Computed values

When InGa2BSb4 in P3m1, no. 156 is calculated with DFT (PBE), the Hill shear modulus is 25.91 GPa, the VRH Young's modulus is 65.56 GPa, the elastic modulus C11 is 77.25 GPa, the elastic modulus C12 is 32.12 GPa, the elastic modulus C13 is 22.21 GPa and the elastic modulus C33 is 114.2 GPa.
When Na2O in Pn-3m is calculated with PET-OMAD-S (machine-learned potential), the Hill shear modulus is 17.97 GPa, the VRH Young's modulus is 45.76 GPa, the elastic modulus C11 is 40.80 GPa, the elastic modulus C12 is 30.03 GPa, the elastic modulus C44 is 37.82 GPa and the ν (Hill average) is 0.273.